| Formula | Symmetry | Method | n_max at 633 nm |
|---|---|---|---|
| BiAuO2 | P2_1/m | r2SCAN with the gap of HSE06, with independent particles | 2.87 |
| BaAgTeF | P4/nmm | r2SCAN with the gap of HSE06, with independent particles | 2.64 |